DFT results

r2SCAN+rVV10 predicts that gold-197 Mössbauer spectra of SnAu₂BaSe₄ [Ama2] has an Au quadrupole splitting of -3.40 mm/s, an EFG Vzz (Au) of -29.9 ×10²¹ V/m² and an electric field gradient asymmetry η at the gold nucleus of 0.66. r²SCAN predicts that InIrHo₄ [F4̄3m] has an EFG Vzz (Ir) of 28.7 ×10²¹ V/m², an electric field gradient asymmetry η at the iridium nucleus of 0.00, a magnitude of the Ir quadrupole coupling constant of 566 MHz and a frequency of the uppermost Ir NQR line of 283 MHz. r2SCAN + spin-orbit coupling predicts that Rh₄FeHfMg₂ [P4/mmm] has a Hf orbital magnetic moment (spin quantization axis along c) of -0.009 μB, a Fe orbital magnetic moment (spin quantization axis along c) of 0.057 μB, a Rh orbital magnetic moment (spin quantization axis along c) of 0.022 μB, an orbital magnetic moment of hafnium with spins along the a axis of -0.009 μB, an orbital magnetic moment of iron with spins along the a axis of 0.061 μB and an orbital magnetic moment of rhodium with spins along the a axis of 0.022 μB. r²SCAN predicts that WFeAl [I4mm] has a maximum magnon velocity v_max of 95 km s⁻¹ and a slowest spin-wave velocity vsw of 36 km s⁻¹. HSE gives an Al self-interstitial in Al₂GaAs₃ [Cc] a charge-state transition level (+1/+3) referenced to the VBM of 0.39 eV and a charge-state transition level (+1/+3) under the CBM of 1.69 eV. r2SCAN + spin-orbit coupling gives La2Co3NiAs4 [P-4m2] a La orbital magnetic moment (spin quantization axis along c) of -0.005 μB and an orbital magnetic moment of lanthanum with spins along the a axis of -0.005 μB. HSE06 + spin-orbit coupling gives BiSrS₂F [P4/nmm] an intrinsic electrical conductivity divided by the relaxation time at room temperature of 1.4e-05 ×10¹⁸ per Ω m s. r2SCAN+rVV10 gives Rb₈Br₃Cl₄ [C2/m] a ΔHf of -2.0 eV per atom.